- Mo3CrN4 (P-6m2, hexagonal): rev-vdW-DF2 (remark: doubtful) density of states N(E) averaged over approximately EF ± 0.4 eV 0.555 states/eV per atom
- MgPt2In3 (R3m), Cu substituting for Pt (next to 5 In and 3 Mg), 1 in 8: DFT-PBE lattice parameter a 4.536 Å, lattice parameter c 22.26 Å, ⟨d⟩ from the doped site to its 8 NNs 2.760 Å, lattice volume change on a per-atom basis -0.396 %
- IrCoAl2 (Fm-3m), (110) surface, 4.1 Å film: DFT-PBEsol mean nearest-neighbour (NN) spacing 2.514 Å, geometric slab thickness excluding atomic radii 2.225 Å, minimum interatomic distance 2.509 Å
- Cu2CdSiSe4 (I-4, tetragonal), substitutional indium impurity at the cadmium site (InCd), substituted fraction x = 1/4: PBE+D3 (remark: doubtful: it includes the strain energy of another functional's geometry) substitution energy E_sub 0.9 eV
- wurtzite BN: PBE0@PBE calculated band-gap energy 7.2 eV; vs experiment: BN (phase not stated): band gap 6.4 eV (300 K, indirect)
- AuAsO4 (C2/c, monoclinic), neutral lithium at an interstitial site (Li(i)), 36-atom supercell: vdW-DF calculated largest eigenvalue gap in the neighborhood of the Fermi level 1.645 eV, calculated HOMO-LUMO energy gap ΔEHL 0.000 eV
- (100) FeMoSi2 surface (P2_1, monoclinic), film thickness 14.0 Å: DFT-PBEsol calculated band-gap energy 0.0 eV
- (100) monoclinic WP2 surface, film thickness 11.1 Å: RPBE density of states N(E) averaged over approximately EF ± 0.2 eV 0.432 states/eV per atom